First-principles data

When an O atom (bonded to 1 In and 3 Zn; 3.57 Å from the defect) at an O vacancy with one H 2.4 Å away (charge -1; as H on metal; the missing O was bonded to 1 In, 1 Ga and 2 Zn; the metals nearest to the vacant site are Zn at 1.5 Å, Zn at 1.6 Å, In at 2.0 Å, Ga at 3.0 Å and Ga at 3.6 Å) in amorphous In-Ga-Zn-O (In:Ga:Zn = 1:1:2) is calculated with LAK on r2SCAN geometries (remark: such values missed their lab check; a learned potential made the glass; it may ionize in a larger cell; metals trap two of the electrons, and in HSE06 such forms are almost never as stable as charge +1; includes a lasting rearrangement of the glass), the quadrupole coupling C_Q of ¹⁷O is -1.25 MHz. We ran optB88-vdW//rev-vdW-DF2 on the reaction SiH* → H* + Si* on Co/Si-terminated CoSi2(110) (remark: the same calculation in rev-vdW-DF2 missed its lab check) and found that its activation barrier from the adsorbed reactant is 0.56 eV.